Formula, System, Theory, Remark, Quadrupole coupling C_Q of ¹¹⁵In [MHz]
"indium gallium oxide (amorphous, 1 In per 1 Ga)", "In atom (bonded to 5 O; 3.60 Å from the defect) at interstitial H (charge -1; as H on metal; nearest metals In at 1.8 Å, In at 2.1 Å, Ga at 2.7 Å, In at 3.2 Å and Ga at 3.4 Å)", HSE06 on r²SCAN geometries, "such values missed their lab check, which had only other elements; a learned potential made the glass; usually not the lowest form at this charge; includes a lasting rearrangement of the glass", 208
"indium zinc oxide (amorphous, 2 In per 1 Zn)", "In atom (bonded to 5 O; 3.21 Å from the defect) at an O vacancy holding two H (charge +2; as one H on metal and a hydroxyl; the missing O was bonded to 3 In and 1 Zn; nearest metals In at 2.1 Å, In at 2.1 Å, In at 2.6 Å, Zn at 2.9 Å and In at 3.2 Å)", LAK on r²SCAN geometries, "such values missed their lab check, which had only other elements; a learned potential made the glass", 224